Calculated properties

Compound & Symmetry & Case & Theory & Remark & Result \\
\hline
monoclinic zirconium oxide & P21/c, #14 & Ir substituting for Zr, q = +1, S = 1, approximate C1 symmetry & DD-PBE0 on HSE06 geometries & the ground state is unsure & total spin population on the Ir atoms 1.24 electrons; total spin population on the O atoms 0.73 electrons; total spin population on the Zr atoms 0.03 electrons \\
wurtzite ZnO & P63mc & Ir on Zn's site, charge 0, spin 3/2, about C3v symmetry & DD-PBE0 on HSE06 geometries & - & total spin population on the Ir atoms 2.28 electrons; total spin population on the O atoms 0.64 electrons; total spin population on the Zn atoms 0.08 electrons \\